Simulation summary

r²SCAN+rVV10 and r²SCAN predicts that Zn3Te2Se (Cc, monoclinic) has a maximum longitudinal piezoelectric coefficient e33* of 0.05 C/m², an effective d33 along the optimum direction of 0.6 pC/N, a largest shear piezoelectric modulus d of 1.0 pC/N, an abs(dh) of 0.1 pC/N, a piezoelectric voltage constant g33 maximized over crystal orientation of 6.8 mV m/N and a maximum k_t² of 0.0 %.
r²SCAN+rVV10 and r²SCAN predicts that LiTcO4·3H2O (P63mc, hexagonal) has a maximum longitudinal piezoelectric coefficient e33* of 0.04 C/m², an effective d33 along the optimum direction of 0.8 pC/N, a largest shear piezoelectric modulus d of 1.5 pC/N, an abs(dh) of 1.6 pC/N, a piezoelectric voltage constant g33 maximized over crystal orientation of 17.5 mV m/N and a maximum k_t² of 0.1 %.
r²SCAN and PBEsol+U gives FeCu4Ge2S7 (C2, monoclinic) a maximum longitudinal piezoelectric coefficient e33* of 0.06 C/m², an effective d33 along the optimum direction of 0.5 pC/N, a largest shear piezoelectric modulus d of 0.8 pC/N, an abs(dh) of 0.5 pC/N, a piezoelectric voltage constant g33 maximized over crystal orientation of 3.8 mV m/N and a maximum k_t² of 0.0 %.
DFT (r2SCAN) gives SrZnOS (strontium zinc oxysulfide) (Cmc21, orthorhombic) a maximum longitudinal piezoelectric coefficient e33* of 0.42 C/m², an effective d33 along the optimum direction of 6.8 pC/N, a largest shear piezoelectric modulus d of 14.2 pC/N, an abs(dh) of 3.0 pC/N, a piezoelectric voltage constant g33 maximized over crystal orientation of 79.3 mV m/N and a maximum k_t² of 2.2 %.
DFT (r2SCAN) predicts that wurtzite boron nitride has a maximum longitudinal piezoelectric coefficient e33* of 1.21 C/m², an effective d33 along the optimum direction of 1.2 pC/N, a largest shear piezoelectric modulus d of 1.5 pC/N, an abs(dh) of 0.2 pC/N, a piezoelectric voltage constant g33 maximized over crystal orientation of 18.1 mV m/N and a maximum k_t² of 2.1 %.
r²SCAN+rVV10 and r²SCAN predicts that ordered Mg0.5Zn0.5Se (P-4m2, tetragonal) has a maximum longitudinal piezoelectric coefficient e33* of 0.18 C/m², an effective d33 along the optimum direction of 3.0 pC/N, a largest shear piezoelectric modulus d of 5.9 pC/N, an abs(dh) of 0.0 pC/N, a piezoelectric voltage constant g33 maximized over crystal orientation of 42.3 mV m/N and a maximum k_t² of 0.5 %.
r²SCAN+rVV10 and r²SCAN predicts that ZnCd2Se3 (Imm2, orthorhombic) has a maximum longitudinal piezoelectric coefficient e33* of 0.20 C/m², an effective d33 along the optimum direction of 3.9 pC/N, a largest shear piezoelectric modulus d of 7.0 pC/N, an abs(dh) of 0.2 pC/N, a piezoelectric voltage constant g33 maximized over crystal orientation of 44.0 mV m/N and a maximum k_t² of 0.5 %.
r²SCAN+rVV10 and r²SCAN gives ZnSr2SbP (Cmc21, orthorhombic) a maximum longitudinal piezoelectric coefficient e33* of 0.21 C/m², an effective d33 along the optimum direction of 3.8 pC/N, a largest shear piezoelectric modulus d of 6.5 pC/N, an abs(dh) of 1.2 pC/N, a piezoelectric voltage constant g33 maximized over crystal orientation of 28.2 mV m/N and a maximum k_t² of 0.5 %.
DFT (r2SCAN) gives La2O2(O2) (Amm2) a maximum longitudinal piezoelectric coefficient e33* of 0.87 C/m², an effective d33 along the optimum direction of 8.0 pC/N, a largest shear piezoelectric modulus d of 17.8 pC/N, an abs(dh) of 5.8 pC/N, a piezoelectric voltage constant g33 maximized over crystal orientation of 51.5 mV m/N and a maximum k_t² of 3.4 %.
DFT (r2SCAN) gives wurtzite BeSe (P63mc) a maximum longitudinal piezoelectric coefficient e33* of 0.36 C/m², an effective d33 along the optimum direction of 2.2 pC/N, a largest shear piezoelectric modulus d of 2.9 pC/N, an abs(dh) of 0.4 pC/N, a piezoelectric voltage constant g33 maximized over crystal orientation of 32.1 mV m/N and a maximum k_t² of 1.0 %.
DFT (r2SCAN) gives IrMnTiSi (F-43m, cubic) a maximum longitudinal piezoelectric coefficient e33* of 0.78 C/m², an effective d33 along the optimum direction of 3.0 pC/N, a largest shear piezoelectric modulus d of 5.2 pC/N, an abs(dh) of 0.0 pC/N, a piezoelectric voltage constant g33 maximized over crystal orientation of 6.8 mV m/N and a maximum k_t² of 0.3 %.
DFT (r2SCAN) predicts that Al2YN3 (Cmc21, orthorhombic) has a maximum longitudinal piezoelectric coefficient e33* of 1.65 C/m², an effective d33 along the optimum direction of 8.8 pC/N, a largest shear piezoelectric modulus d of 11.7 pC/N, an abs(dh) of 0.1 pC/N, a piezoelectric voltage constant g33 maximized over crystal orientation of 53.0 mV m/N and a maximum k_t² of 6.0 %.
DFT (r2SCAN) predicts that stannite copper zinc silicon selenide has a maximum longitudinal piezoelectric coefficient e33* of 0.00 C/m², an effective d33 along the optimum direction of 0.1 pC/N, a largest shear piezoelectric modulus d of 0.3 pC/N, an abs(dh) of 0.0 pC/N, a piezoelectric voltage constant g33 maximized over crystal orientation of 0.5 mV m/N and a maximum k_t² of 0.0 %.
DFT (r2SCAN) predicts that Na2ThF6 (P321) has a maximum longitudinal piezoelectric coefficient e33* of 0.20 C/m², an effective d33 along the optimum direction of 5.0 pC/N, a largest shear piezoelectric modulus d of 10.5 pC/N, an abs(dh) of 0.0 pC/N, a piezoelectric voltage constant g33 maximized over crystal orientation of 82.6 mV m/N and a maximum k_t² of 0.8 %.
r²SCAN and HSE06 predicts that FeCaOSe (Cmc21, orthorhombic) has a maximum longitudinal piezoelectric coefficient e33* of 0.28 C/m², an effective d33 along the optimum direction of 5.2 pC/N, a largest shear piezoelectric modulus d of 9.9 pC/N, an abs(dh) of 2.6 pC/N, a piezoelectric voltage constant g33 maximized over crystal orientation of 56.6 mV m/N and a maximum k_t² of 1.0 %.
r²SCAN and HSE06 predicts that Cr4AlCuS8 (F-43m, cubic) has a maximum longitudinal piezoelectric coefficient e33* of 0.01 C/m², an effective d33 along the optimum direction of 0.1 pC/N, a largest shear piezoelectric modulus d of 0.2 pC/N, an abs(dh) of 0.0 pC/N, a piezoelectric voltage constant g33 maximized over crystal orientation of 1.2 mV m/N and a maximum k_t² of 0.0 %.
DFT (r2SCAN) gives CaTaO2N (Pmc21) a maximum longitudinal piezoelectric coefficient e33* of 5.67 C/m², an effective d33 along the optimum direction of 20.3 pC/N, a largest shear piezoelectric modulus d of 28.3 pC/N, an abs(dh) of 22.6 pC/N, a piezoelectric voltage constant g33 maximized over crystal orientation of 29.8 mV m/N and a maximum k_t² of 14.3 %.
DFT (r2SCAN) gives 21H-carborundum (P3m1, trigonal) a maximum longitudinal piezoelectric coefficient e33* of 0.03 C/m², an effective d33 along the optimum direction of 0.1 pC/N, a largest shear piezoelectric modulus d of 0.2 pC/N, an abs(dh) of 0.0 pC/N, a piezoelectric voltage constant g33 maximized over crystal orientation of 0.9 mV m/N and a maximum k_t² of 0.0 %.
DFT (r2SCAN) predicts that barium tetragermanate-type BaSi4O9 (P321, trigonal) has a maximum longitudinal piezoelectric coefficient e33* of 0.01 C/m², an effective d33 along the optimum direction of 0.1 pC/N, a largest shear piezoelectric modulus d of 0.3 pC/N, an abs(dh) of 0.0 pC/N, a piezoelectric voltage constant g33 maximized over crystal orientation of 1.0 mV m/N and a maximum k_t² of 0.0 %.
r²SCAN+rVV10 and r²SCAN predicts that SnAu2SrSe4 (I222, orthorhombic) has a maximum longitudinal piezoelectric coefficient e33* of 0.47 C/m², an abs(dh) of 0.0 pC/N, a piezoelectric voltage constant g33 maximized over crystal orientation of 248 mV m/N, a maximum k_t² of 3.7 %, a largest effective e31 of a substrate-clamped film of 0.87 C/m² and a highest figure of merit for piezoelectric energy harvesting of 4.7 GPa.
DFT (r2SCAN) predicts that CrMg2SrN4 (Pmn21, orthorhombic) has a maximum longitudinal piezoelectric coefficient e33* of 0.67 C/m², an effective d33 along the optimum direction of 6.4 pC/N, a largest shear piezoelectric modulus d of 23.1 pC/N, an abs(dh) of 1.6 pC/N, a piezoelectric voltage constant g33 maximized over crystal orientation of 53.4 mV m/N and a maximum k_t² of 1.9 %.
r²SCAN+U and HSE06 predicts that VCo4NiS8 (R3m, rhombohedral) has a maximum longitudinal piezoelectric coefficient e33* of 0.49 C/m², an effective d33 along the optimum direction of 4.9 pC/N, a largest shear piezoelectric modulus d of 10.4 pC/N, an abs(dh) of 2.3 pC/N, a piezoelectric voltage constant g33 maximized over crystal orientation of 37.4 mV m/N and a maximum k_t² of 1.1 %.
DFT (r2SCAN) gives ScGeNbO6 (P42nm) a maximum longitudinal piezoelectric coefficient e33* of 1.19 C/m², an effective d33 along the optimum direction of 4.7 pC/N, a largest shear piezoelectric modulus d of 10.3 pC/N, an abs(dh) of 3.6 pC/N, a piezoelectric voltage constant g33 maximized over crystal orientation of 18.0 mV m/N and a maximum k_t² of 1.6 %.
DFT (r2SCAN) gives Y2AgAuO4 (P-6m2) a maximum longitudinal piezoelectric coefficient e33* of 0.07 C/m², an effective d33 along the optimum direction of 0.6 pC/N, a largest shear piezoelectric modulus d of 1.2 pC/N, an abs(dh) of 0.0 pC/N, a piezoelectric voltage constant g33 maximized over crystal orientation of 6.1 mV m/N and a maximum k_t² of 0.0 %.